With HISS, we obtain for TiNiGe (space group Pnma, #62) (biaxially strained by -0.75% in the (001) plane) a calculated band-gap energy of 0.00 eV. With r2SCAN+D3(BJ)-ATM, we obtain for Mg2ScWS5O (space group P1, #1) a calculated band-gap energy of 0.00 eV. Calculations on Rb2HfCl2I4 (space group C2/m) (-0.5% uniaxial strain along [100]) with HSEsol yield a calculated band-gap energy of 3.26 eV. With MN12-L, we obtain for Cd2Au3Si (space group R-3m, #166) a calculated band-gap energy of 0.00 eV. With HSE06, we obtain for GaAlAsSb (space group R3m, #160) (-3% biaxial strain parallel to (0001), zero out-of-plane strain) a calculated band-gap energy of 0.42 eV. Calculations on Nb2BAs (space group P63/mmc, #194) with r²SCAN yield a calculated band-gap energy of 0.00 eV. Calculations on BaSr3AsBiO (space group I4mm) with HISS yield a calculated band-gap energy of 1.65 eV. With HSE06, we obtain for Mg3ZnIn2 (space group P4/mmm) a calculated band-gap energy of 0.00 eV. With r2SCAN+SOC, we obtain for MgRh2O6 (space group P-31m, #162) a calculated band-gap energy of 0.00 eV. With HSE06, we obtain for InGaAl2Sb4 (space group Amm2, #38) a calculated band-gap energy of 0.83 eV. With HSE06, we obtain for HfZr2TiO8 (space group Pm, #6) (+3% biaxial strain parallel to (001), zero out-of-plane strain) a calculated band-gap energy of 4.81 eV. Calculations on NiPd (space group R-3m, #166) with PBEsol yield a calculated band-gap energy of 0.00 eV.